Calculated properties

With BLYP, we obtain for LaCoPtSi2 in P4/nmm (remark: doubtful: it includes the strain energy of another functional's geometry) an energy of formation of -0.75 eV per atom.
Calculations on trigonal PbHfSi2O8 in P3 with rSCAN yield a mean electron mass of 1.27 electron masses.
Calculations on TiWN in P4/nmm with PBEsol yield a bulk modulus of 276 GPa.
Calculations on monoclinic InB3N4 in Cm with HSE06 yield a calculated band gap of 1.52 eV.
Calculations on monoclinic AlIn2TeSe2 in Cm (-1% biaxial strain parallel to (001)) with LDA yield a mean electron mass of 0.13 electron masses.
Calculations on tetragonal Sn2Cu2Ca in I4/mmm with PET-OMat-S (machine-learned potential) (remark: without LO-TO splitting) yield a top optical phonon of 181 cm⁻¹.
Calculations on rhombohedral AgCo7Ta4 in R-3m (under uniaxial strain of -3% in the [1-100] direction, other dimensions fixed) with r2SCAN yield a mean distance to the nearest neighbour of 2.469 Å, a shortest distance from Co to its first shell of neighbours of 2.313 Å and a longest distance from Co to its first shell of neighbours of 2.531 Å.
Calculations on Zn3In2Se6 in R3 (+1.5% uniaxial strain along [11-20]) with HSE06 yield a calculated band gap of 1.89 eV.
With PBEsol, we obtain for FeCoPd6 in P4/mmm (-1.5% biaxial strain in the (001) plane) a lattice constant a of 3.752 Å, a lattice constant c of 7.780 Å, a density of 11.42 g/cm³, a mean distance to the nearest neighbour of 2.653 Å, a shortest distance from Co to its first shell of neighbours of 2.653 Å and a longest distance from Co to its first shell of neighbours of 2.699 Å.
With HSE06+D3, we obtain for trigonal HgB2C8N8 in P-3m1 (under 1.5 GPa) a volume of 15.6 Å³ per atom.
Calculations on orthorhombic antiperovskite Sr3SiO with r2SCAN yield a mean electron mass of 0.19 electron masses.
Calculations on rhombohedral DyCsS2 in R-3m with HSE06 yield a density of states within about 0.2 eV of the Fermi level of 0.730 states/eV per atom, a spin polarisation near the Fermi level of -100 % and a largest spin moment on one atom of 4.908 μB.
Calculations on Mo2In2C in P63/mmc (-1% biaxial strain in the (0001) plane) with r2SCAN yield a volume of 16.4 Å³ per atom.
With WC, we obtain for orthorhombic Ni4AuRuSi6 in Pmm2 an energy of formation of -0.39 eV per atom.
With MACE-MPA-0 (machine-learned potential), we obtain for rhombohedral PbGe8C in R3m an energy of formation of 0.36 eV per atom.
With WC, we obtain for tetragonal La4O3 in I4/mmm an energy of formation of -2.57 eV per atom.
With HSE06, we obtain for orthorhombic Ca3PSb in Pmmn a volume of 29.0 Å³ per atom.
With PBEsol, we obtain for monoclinic Pb2Te3 in C2/c a hole mass (harmonic mean over directions) of 0.183 m_e.
With HSE06, we obtain for hexagonal Al2Li3La in P6/mmm a calculated band gap of 0.00 eV.
With rVV10, we obtain for triclinic C6H16O14 in P-1 (-1.5% equibiaxial strain in (001), other strain components zero) a hole mass (harmonic mean over directions) of 1.858 m_e.
With PBEsol, we obtain for D022 Pt3V (spin-restricted) a density of states within about 0.4 eV of the Fermi level of 1.006 states/eV per atom and an energy relative to the ferromagnetic start of 4.75 meV per V atom.
Calculations on trigonal Dy2O2Se in P-3m1 with PBEsol yield a volume of 16.8 Å³ per atom.
Calculations on orthorhombic AlWO4 in Imm2 with N12 (remark: doubtful: it includes the strain energy of another functional's geometry) yield an energy of formation of -2.34 eV per atom.
With WC, we obtain for CaCrRh2 in P4/mmm (at 9 GPa) a net moment of 0.47 μB per atom.